Relaxed structures from a DFT study of the gas-phase reaction Mo(N(CH3)2)4 + C6H5OH → Mo(OC6H5)(N(CH3)2)3 + HN(CH3)2; second reactant: a molecular model of a phenolic hydroxyl, surface modeled: an oxidised carbon mask, or a resist

They can include metastable forms and fragments. Learned potentials proposed many of the starting structures.

A free molecule (12 C, 23 H, 1 Mo, 3 N and 1 O atoms, singlet), relaxed in ωB97X-D3(BJ):
40
pbc="F F F"
Mo -0.496 0.39 0.414
C -2.317 -1.936 0.365
H -3.297 -2.065 -0.131
H -2.489 -1.529 1.373
H -1.858 -2.937 0.47
N -1.459 -1.037 -0.393
C -1.157 -1.558 -1.72
H -0.481 -0.874 -2.25
H -0.667 -2.548 -1.662
H -2.08 -1.673 -2.319
C -1.082 1.945 -2.106
H -0.539 1.973 -3.071
H -1.858 1.17 -2.172
H -1.585 2.924 -1.982
N -0.181 1.661 -1.003
C 0.829 2.692 -0.831
H 1.497 2.753 -1.712
H 1.463 2.46 0.042
H 0.382 3.694 -0.68
C -3.068 1.447 1.588
H -3.544 1.265 2.57
H -3.485 0.729 0.867
H -3.353 2.467 1.264
N -1.629 1.29 1.669
C -0.996 2.235 2.573
H -1.239 3.285 2.318
H 0.102 2.115 2.538
H -1.305 2.058 3.62
O 0.977 -0.506 1.291
C 1.977 -1.166 0.653
C 2.655 -2.189 1.333
H 2.361 -2.417 2.36
C 3.677 -2.892 0.697
H 4.198 -3.688 1.237
C 4.037 -2.592 -0.621
H 4.837 -3.149 -1.116
C 3.365 -1.572 -1.295
H 3.639 -1.323 -2.324
C 2.344 -0.856 -0.666
H 1.826 -0.046 -1.189

A free molecule (12 C, 23 H, 1 Mo, 3 N and 1 O atoms, triplet), relaxed in ωB97X-D3(BJ):
40
pbc="F F F"
Mo -0.111 0.328 0.493
C 1.003 0.469 -2.181
H 2.068 0.391 -2.467
H 0.624 -0.563 -2.081
H 0.457 0.952 -3.014
N 0.84 1.202 -0.937
C 1.342 2.558 -1.002
H 2.419 2.571 -1.258
H 0.811 3.153 -1.771
H 1.218 3.06 -0.034
C -2.615 -0.074 -0.963
H -1.824 -0.387 -1.665
H -3.271 -0.951 -0.792
H -3.216 0.704 -1.47
N -2.039 0.421 0.273
C -3.036 0.845 1.236
H -3.632 1.697 0.855
H -3.742 0.024 1.468
H -2.552 1.148 2.174
C -0.359 2.805 2.135
H -1.096 2.978 1.335
H 0.449 3.558 2.02
H -0.856 3.011 3.103
N 0.148 1.451 2.081
C 1.2 1.207 3.049
H 1.531 0.161 2.996
H 0.837 1.403 4.076
H 2.079 1.862 2.879
O 0.853 -1.244 1.22
C 0.905 -2.151 0.215
C -0.28 -2.707 -0.299
H -1.228 -2.475 0.197
C -0.236 -3.556 -1.41
H -1.166 -3.978 -1.803
C 0.982 -3.873 -2.008
H 1.016 -4.538 -2.875
C 2.166 -3.34 -1.48
H 3.127 -3.589 -1.94
C 2.135 -2.486 -0.382
H 3.048 -2.046 0.026

The products' complex (14 C, 30 H, 1 Mo, 4 N and 1 O atoms, singlet), relaxed in ωB97X-D3(BJ):
50
pbc="F F F"
Mo -0.475 0.255 0.111
C -1.251 -1.799 -1.915
H -0.454 -1.256 -2.437
H -0.95 -2.861 -1.827
H -2.163 -1.767 -2.541
N -1.496 -1.215 -0.599
C -2.569 -1.924 0.071
H -2.75 -1.497 1.064
H -3.507 -1.84 -0.511
H -2.353 -3.005 0.182
C -0.265 -2.252 2.38
H 0.506 -2.468 1.629
H -1.164 -2.836 2.147
H 0.102 -2.572 3.373
N -0.578 -0.819 2.345
C -1.59 -0.448 3.332
H -2.559 -0.897 3.066
H -1.328 -0.792 4.351
H -1.707 0.643 3.336
C -0.784 2.957 1.016
H -1.114 3.651 0.217
H 0.304 2.812 0.902
H -0.946 3.452 1.992
N -1.473 1.683 0.946
C -2.91 1.783 1.054
H -3.367 0.788 0.957
H -3.338 2.435 0.267
H -3.215 2.205 2.032
C -1.129 1.358 -2.59
H -1.385 2.433 -2.675
H -0.788 1.026 -3.591
H -2.049 0.81 -2.341
N -0.114 1.135 -1.574
C 1.093 1.886 -1.875
H 1.583 1.511 -2.793
H 0.872 2.961 -2.031
H 1.822 1.801 -1.058
O 1.363 -0.199 0.772
H 0.286 -0.333 2.563
C 2.459 -0.391 0.017
C 3.654 0.277 0.333
H 3.661 0.953 1.193
C 4.796 0.085 -0.444
H 5.717 0.618 -0.187
C 4.773 -0.775 -1.545
H 5.67 -0.921 -2.153
C 3.59 -1.451 -1.854
H 3.558 -2.134 -2.709
C 2.443 -1.267 -1.081
H 1.518 -1.799 -1.319

The reactants' complex (14 C, 30 H, 1 Mo, 4 N and 1 O atoms, singlet), relaxed in ωB97X-D3(BJ):
50
pbc="F F F"
Mo -0.099 -0.249 -1.324
C -0.405 -2.198 -3.544
H 0.67 -2.262 -3.32
H -0.518 -1.983 -4.625
H -0.86 -3.189 -3.355
N -1.02 -1.156 -2.737
C -2.455 -1.059 -2.949
H -2.686 -0.759 -3.99
H -2.965 -2.023 -2.762
H -2.886 -0.304 -2.274
C 2.809 0.267 -0.952
H 3.151 1.32 -0.973
H 3.68 -0.37 -1.195
H 2.495 0.031 0.076
N 1.718 0.036 -1.885
C 2.058 0.43 -3.243
H 1.196 0.279 -3.91
H 2.901 -0.172 -3.633
H 2.357 1.495 -3.301
C 0.49 -2.716 0.198
H 0.002 -3.501 -0.412
H 1.491 -2.522 -0.218
H 0.622 -3.116 1.22
N -0.287 -1.478 0.212
C -1.64 -1.703 0.712
H -1.63 -2.047 1.763
H -2.218 -0.766 0.666
H -2.175 -2.468 0.117
C -0.568 2.229 0.2
H -1.486 2.589 0.703
H 0.067 3.111 -0.011
H -0.029 1.593 0.917
N -0.878 1.484 -1.009
C -1.423 2.326 -2.059
H -2.397 2.759 -1.759
H -1.583 1.736 -2.975
H -0.748 3.169 -2.305
O 1.353 -0.353 2.185
H 0.651 -0.659 1.554
C 0.84 0.302 3.258
C -0.536 0.484 3.452
H -1.244 0.084 2.724
C -0.995 1.177 4.574
H -2.072 1.313 4.713
C -0.1 1.694 5.511
H -0.465 2.236 6.387
C 1.272 1.509 5.312
H 1.987 1.908 6.037
C 1.743 0.821 4.197
H 2.813 0.671 4.031
